cubic RhNiCuIn (F-43m)
functional: DFT (r2SCAN)
formation energy: -0.15 eV/atom

CsBeBrCl2 (Cc), -2.4% uniaxial strain along [100]
functional: HSE06+BSE
binding energy of the lowest direct exciton: 0.826 eV
energy of the lowest bright exciton: 5.626 eV
refractive index at 589 nm with excitons: 1.784

Ba3SrBi2O (Immm)
functional: HSE12+SOC
transverse speed of sound in a polycrystal: 1.923 km/s
elastic Debye temperature: 193.0 K

orthorhombic Sb₂Ga₂PAs₃ (Pmm2)
functional: r2SCAN+SOC
formation energy: 0.10 eV/atom

orthorhombic SrCaY₄Ag₄Au₂ (Imm2)
functional: DFT (r2SCAN)
calculated band gap: 0.00 eV

tetragonal TaTiSi (I4/mmm)
functional: PET-MAD-S 1.6 (machine-learned potential)
lowest optical phonon at the zone centre (negative if imaginary): 94.82 cm⁻¹

tetragonal LaCu₂BiO₂S₂ (P4mm)
functional: DFT (LDA)
remark: without LO-TO splitting
highest zone-center phonon frequency: 462 cm-1

cubic LiAgTe (F-43m)
functional: HSEsol
volume: 23.0 Å³/atom

Zr2MoAu (P4/mmm)
functional: DFT-PBEsol
density of states within about 0.2 eV of the Fermi level: 0.788 states/eV per atom
mean Fermi velocity: 3.974 10⁵ m/s
shear modulus (Hill average): 40.19 GPa
Young's modulus (Hill average): 111.0 GPa
elastic constant C11: 231.6 GPa
elastic constant C12: 131.4 GPa

trigonal Cd₃Zn₃S₄Se₂ (P3m1)
functional: DFT (r2SCAN)
remark: without LO-TO splitting
highest zone-center phonon frequency: 332 cm-1

tetragonal TaNb₃W₂Mo₂ (I4mm)
functional: DFT (r2SCAN)
density of states within about 0.4 eV of the Fermi level: 0.698 states/eV per atom
highest zone-centre vibration of the computed cell: 261.0 cm⁻¹
energy of mixing from Ta2WMo and Nb2WMo in the P4/mmm structure: -0.647 meV/atom

tetragonal Mg₂PdNi (P4/mmm)
functional: DFT (r2SCAN)
remark: doubtful
mean Fermi velocity: 6.125 10⁵ m/s